Crystal & Case & Method & Remark & Result \\
\hline
bare Rh(111) surface & Si atom (bonded to N and 3 C) of intact adsorbed SiMe3(NMe2), coverage 1.01 per nm² & r2SCAN ΔSCF on r2SCAN+rVV10 geometries & its lab check passed, but had no case like this; the hole is probably overscreened in this small cell & binding energy Eb of the silicon 2p3/2 level with respect to the Fermi energy after calibration to one experimental line 101.03 eV \\
MoSi2 & step along [1-11] on the (110) surface, C11b structure, unreconstructed, one layer high, from the vicinal (2 1 -1) surface with terraces 5.9 Å wide, lowest-energy edge termination in PBEsol at midway chemical potentials, whose least coordinated atom is Si with 5 neighbours, stoichiometric & PBEsol & - & step relaxation energy per period (unrelaxed minus relaxed) 110 meV; number of extra broken bonds per step period relative to the terraces (3.13 Å cutoff) 4; repeat distance along the step 4.52 Å; step height 2.26 Å \\